DFT results

Formula  Symmetry  System  Theory  Calculated band gap [eV]
Ag4Ni4Bi  I4/mmm  with the lattice vectors of Ag4Cd4Bi  HSE  0.00
NpCuSe2  P21/c  -  HSE  0.76